Compound, Symmetry, System, Theory, Remark, Result
ordered Hf₀.₅Zr₀.₅O₂, #4, "Br_O defect, ordered alloy, 2a site coordinated by 2 Zr, 1 Hf and 1 O at an average distance of 2.21 Å", r²SCAN with HSE06 band edges + a polaron self-interaction correction, the host's gap may be too narrow; the carriers probably lie mostly on the host's atoms; this method missed its lab check, transition level above valence band (+1/0) 4.75 eV; transition level below conduction band (+1/0) 0.95 eV
uncharged aqueous species [Fe(C₁₀H₁₃N₂O₈)(H₂O)], -, "distorted octahedral, sextet, ligand bound by 2 amine N and 3 carboxyl O, protonated at carboxyl O; ligand, in any protonation state: ethylenediaminetetraacetate", ωB97M-V/SMD//B3LYP-D4 with no outer waters, -, lowest Wiberg bond order from Fe to the ligand's carboxyl O 0.32; highest Wiberg bond order from Fe to the ligand's carboxyl O 0.35; lowest Wiberg bond order from Fe to the ligand's amine N 0.21; highest Wiberg bond order from Fe to the ligand's amine N 0.25; Wiberg bond order from Fe to water 0.21
a single Pt adatom at a B step (with a triangular microfacet) of Rh(111), -, -, transition-state theory on RPBE with PBEsol's prefactor, the same calculation in r2SCAN+rVV10 missed its lab check on barriers, rate per path of hopping on the terrace (25 °C) 7.3e+08 s⁻¹; rate per path of hopping on the terrace (100 °C) 3.4e+09 s⁻¹; rate per path of hopping on the terrace (250 °C) 1.9e+10 s⁻¹; rate per path of hopping on the terrace (400 °C) 5.1e+10 s⁻¹
amorphous HfO2 with 6.7 OH per nm², -, "Al atom (bonded to 3 N, and to O of the surface) of intact adsorbed Al(NMe2)3, coverage 0.84 per nm²", HSE06 ΔSCF on r²SCAN+rVV10 geometries, "its lab check passed, but had no case like this; one small patch, and a learned potential made the glass; its calibration, in a metal, may not carry over; at best metastable, as a reacted form is lower", "core-level Al 2p3/2 binding energy (from the vacuum level of the adsorbate-free surface, calibrated to one measured line) 78.09 eV"